DFT results

H/Si(110) surface, H-covered everywhere but the reaction site, reaction C2H2(g) → C2H2* (addition to dangling bonds; one C atom bonds to each site) at two top atoms that face each other across a trough (bare Si and bare Si), 1.25 nm² supercell; r²SCAN+rVV10; newly formed C-Si bond length in the product (shorter of two): 1.89 angstrom; newly formed C-Si bond length in the product (longer of two): 1.89 angstrom